Formula & Case & Functional & Remark & Average interatomic distance in the bonds that stretch [Å] & k∥ (Cartesian, interatomic, along the bond) [eV/Å²] & Contribution of the assigned motion to the band [%] \\
\hline
a-SiO2 (4.1 OH/nm²) & band of the symmetric C-H stretch of CH3 bonded to C (mixed with the symmetric C-H stretch of CH2 bonded to C and O; one mode per cell) at the reacting site after the step O-H* + SiMe3(OEt) → O-SiMe2(OEt)* + CH4, slab model with a cell area of 1.5 nm² & r2SCAN+rVV10 & one small patch, and a learned potential made the glass; the product may have lower forms & 1.093 & 30.0 & 59 \\